First-principles data

| Formula | Space group | Case | Theory | Remark | Hole mass (harmonic mean over directions) [m_e] |
|---|---|---|---|---|---|
| Ba2CrNbO6 | Fm-3m | - | r²SCAN+rVV10 | not the ground state; doubtful | 2.886 |
| Al2Se5 | C2/m | at 4.5 GPa | rev-vdW-DF2 | - | 0.792 |
| CsRb3P2Br10 | Pmm2 | at 0.5 GPa | DFT-PBEsol | - | 1.553 |
| C14H4I6N4 | P-1 | - | r²SCAN+D3(BJ) | doubtful | 2.796 |